Computed values

We ran optB86b-vdW on an As atom occupying a Ge lattice site (site 1 of 2) in dinickel germanide [P-62m] (substitution level 1/9) (remark: doubtful: it includes the strain energy of another functional's geometry) and found that its substitutional energy is 0.17 eV. When Al substituting for Hg in MgCd2HgTe4 [I-42m] (1 in 4) is calculated with PET-OMat-S (machine-learned potential), the substitutional energy is -0.28 eV. We ran r2SCAN on Ag substituting for Pt (next to 4 Al and 8 Pt) in ScPt6Al [P4/mmm] (1 in 24) and found that its substitutional energy is 0.74 eV. We ran r2SCAN on a Sb atom occupying a Ga lattice site (site 1 of 2) in hexagonal gallium sesquisulfide [P61] (substitution level 1/12) and found that its substitutional energy is 2.22 eV. When Pt substituting for Cu in CoCuAl [F-43m] (1 in 8) is calculated with r2SCAN (remark: doubtful), the substitutional energy is -4.40 eV. When a Cu atom occupying a Sn lattice site in Nb2 S8 Sn1 Zr1 [P3m1] (substitution level 1/4) is calculated with r2SCAN+D3(BJ), the substitutional energy is 2.24 eV. We ran HSE06 on Bi substituting for Nb (next to 5 Au and 9 Nb) in Nb3Au2 [I4/mmm] (1 in 15) and found that its substitutional energy is 1.46 eV. We ran HSE06 on an Ag atom occupying a Ga lattice site in Ga2 S2 Te1 [I41md] (substitution level 1/12) (remark: doubtful: it includes the strain energy of another functional's geometry) and found that its substitutional energy is 2.46 eV. When a Fe atom occupying a Rh lattice site in Nb1 Ni4 Rh1 [F-43m] (substitution level 1/4) is calculated with PET-OMat-S (machine-learned potential), the substitutional energy is 0.49 eV. When a Br atom occupying a Se lattice site (next to 3 Ca and 3 La) in Ca2 La1 Se3 [P-3m1] (substitution level 1/12) is calculated with PET-OMAD-S (machine-learned potential), the substitutional energy is 0.93 eV. When a Fe atom occupying a Si lattice site in silicon dioxide [P6322] (substitution level 1/12) is calculated with r2SCAN (remark: doubtful), the substitutional energy is 6.89 eV. When Fe substituting for Zr (12-fold site) in Zr5Te4 [I4/m] (1 in 15) is calculated with MACE-MPA-0 (machine-learned potential), the substitutional energy is 1.75 eV. We ran PBEsol on Mn substituting for Mg in MgScZr2C [P4/mmm] (1 in 8) and found that its substitutional energy is 1.03 eV. We ran HSE06 on Cu substituting for Zn in Zn2AlNO2 [Cmc21] (1 in 12) (remark: doubtful: it includes the strain energy of another functional's geometry) and found that its substitutional energy is 2.12 eV. We ran PBEsol on an In atom occupying a Mg lattice site in Mg1 Pd1 Rh1 Zn1 [F-43m] (substitution level 1/8) (remark: doubtful) and found that its substitutional energy is 0.10 eV. When a Zn atom occupying a Pd lattice site (12-fold site) in In1 Pd5 Sb1 [P4/mmm] (substitution level 1/20) is calculated with AM05 (remark: doubtful: it includes the strain energy of another functional's geometry), the substitutional energy is 0.46 eV.